DFT results

crystal	case	theory	ligand amine N–Pt Wiberg bond order
aqueous [Pt(C2H8N2)2]²⁺	square planar, singlet, ligand bound by 4 amine N; ligand, in any protonation state: ethylenediamine	ωB97M-V/SMD//B3LYP-D4 with no outer waters	0.42